compound; symmetry; case; functional; D(E) averaged from about 0.2 eV below to about 0.2 eV above E_F [states/eV per atom]
VAlO3 (vanadium aluminum oxide); R3c; no spin; DFT (PBE); 0.987
ZrCS; C2/m; -; AM05; 0.246